At the HSE06-D3(BJ)//r2SCAN+rVV10 level, the etch step (*Ge)2(*GeH)Ge(OH) + HBr(g) → (*Ge)2GeBr(OH) + *GeH2 (HBr breaking the Ge-Ge dimer bond) on Ge(100)-(2×1) saturated with coadsorbed OH and H (one of each per dimer, OH in a same-side arrangement along the row) (at the Ge that starts bonded to O at 1.80, Ge at 2.44, Ge at 2.45 and Ge at 2.51 Å, whose 2.51 Å bond breaks, 1.28 nm² cell) (remark: not checked against measurements) shows a reaction energy (from the separated reactants to the product) of -0.86 eV.
At the rev-vdW-DF2 level, the band of the scissor of CH2 bonded to C and Zn (one mode per cell) at the reacting site after the step Hf-O-H* + ZnEt2 → Hf-O-ZnEt* + C2H6 (earlier: HfCl4 binds at O-H and loses Cl as HCl, then H2O replaces the grafted group's Cl with OH, releasing HCl (three times)) on (101) surface of α-cristobalite SiO2 with 4.9 Q³ silanols/nm² (1.6 nm² cell) (remark: such values missed their lab check in r2SCAN+rVV10; the product may have lower forms) shows a harmonic wavenumber of 1401 cm-1.
At the rev-vdW-DF2 level, the reaction Zr(CH3CH(CH2)CH3)Cl3* + H* → ZrCl3* + CH3CH(CH3)CH3* on Al-terminated D023-ZrAl3(110) (remark: this method missed its lab check) shows an activation barrier from the separately adsorbed reactants of 0.77 eV.
At the PBEsol on HSE06 geometries level, the F_O–H_i complex in O4 Si1 Zr1 (I41/amd, tetragonal) (charge -1, spin 1/2, about C1 symmetry, nucleus: O with 1 Si at 1.61 Å and 2 Zr at 2.20 to 2.23 Å, 2.23 Å from the atom with the most spin) shows an isotropic ¹⁷O hyperfine coupling a of 3.76 MHz, an axial ¹⁷O hyperfine coupling b (A∥ = a + 2b) of -0.78 MHz and a net spin on the atom (in its Voronoi cell) of 0.025 electrons.
According to r2SCAN+rVV10 on rev-vdW-DF2 geometries, an ordered monolayer of the phosphonic acid C11H26NO3P (R-PO(OH)2 → RPO3H* + H*, R = 11-aminoundecyl, H* on a surface anion) on clean rutile SnO2(110) (remark: not checked against measurements; sensitive to the slab's thickness; a small difference, which magnifies errors; at one density or more, not every molecule is bonded to the surface; at one density or more, a proton has passed between the heads, so the equation gives their average form) has a reaction energy per added molecule (on going from 3.11 to 4.66 per nm², negative if favourable) of -2.2 eV.
At the r2SCAN level, an O atom (bonded to 4 In; 3.54 Å from the defect) at interstitial H (charge -1; as a hydroxyl; nearest metals In at 2.6 Å, In at 2.6 Å, In at 2.9 Å, In at 3.2 Å and In at 3.5 Å) in amorphous indium gallium oxide with an atomic In:Ga ratio of 3:1 (remark: not checked against measurements; a learned potential made the glass; metals trap two of the electrons, and in HSE06 such forms are almost never as stable as charge +1; without the cell's charged background, about 0.2 eV higher per unit of positive charge; with the core hole its sign may differ) shows an initial-state O 1s binding-energy shift (relative to its element's mean in the defect-free film) of 0.40 eV and an initial-state O 1s binding-energy shift (relative to the same atom without the defect) of 0.27 eV.
According to rev-vdW-DF2, the fragmentation of surface-bound Al(CH3)2Cl into surface-bound Al(CH3)Cl and CH3 on IrAl(110) with Al/Ir termination and a pre-existing Ir adlayer of 15.6 atoms nm⁻² (1.02 nm² cell) (remark: this method missed its lab check on clean surfaces' barriers; the clean surface's value is doubtful; further bonds break past the saddle) has an energy of the transition state less that on the clean surface, both relative to the gas of -0.50 eV.
At the HSE06-D3(BJ)//r2SCAN+rVV10 level, the reaction CH3* + H* → CH4(g) (recombinative desorption) at two top atoms that face each other across a trough (Ge-CH3 and Sn-H) on otherwise H-covered Ge(110) (1.36 nm² cell) (remark: r2SCAN+rVV10 missed its lab check on barriers) shows an activation barrier (from the start of the path) of 2.24 eV and a reverse barrier (from the adsorbed products) of 1.36 eV.
At the rev-vdW-DF2 level, the reaction AlH3(N(CH3)3)* → AlH2(N(CH3)3)* + H* on Mo(110) precovered with 2.9 (CH3)3CN per nm² (1.75 nm² cell) shows a Al-H distance in the transition state (breaking bond) of 2.10 Å, a magnitude of the transition state's imaginary frequency (rigid slab) of 537 cm-1, a net Bader charge on the adsorbate in the transition state of 0.00 e and a zero-point correction to the forward barrier of -0.07 eV.
At the PBEsol on r2SCAN geometries level, solute Ge atoms in N1 Nb1 (P-6m2, hexagonal) (rich limits set by the pure elements or spontaneous vacancies, ignoring other compounds) (remark: not checked against measurements) shows an equilibrium activation energy of diffusion as an interstitial, from its most stable site (Nb-rich) of 8.06 eV and an equilibrium activation energy of diffusion as an interstitial, from its most stable site (N-rich) of 10.09 eV.
At the RPBE on rescaled rev-vdW-DF2 geometries level, near-surface outward diffusion of atomic Cl in the Si-terminated PtSi(011) slab (axes b < a < c, 1.3 Cl atoms/nm², from its most stable site 2.37 to 4.73 Å deep to that on the surface) (remark: not checked against measurements; metastable, as a structure with a displaced host atom lies lower; the saddle leads to a state with a displaced host atom; not the effective barrier, as the route passes a lower minimum that would trap the atom) shows an energy of the saddle point relative to the starting site (without zero-point energy) of 0.13 eV.
At the RPBE on r2SCAN+rVV10 geometries level, a shorted capacitor of polar (Pca21) Hf0.5Zr0.5O2 (001) between Ti-ended TiN(111) electrodes (8 cation planes thick, ordered alloy, rock-salt TiN strained to fit the film, single domain, polarization counted from cubic fluorite, with Al in place of all the outermost cations and 1/2 O removed for each outermost cation at its top interface, polarized away from the top interface) (remark: not checked against measurements; the film became distorted at an interface) shows an out-of-plane electric field in the film (negative if it opposes the polarization) of -6.4 MV/cm.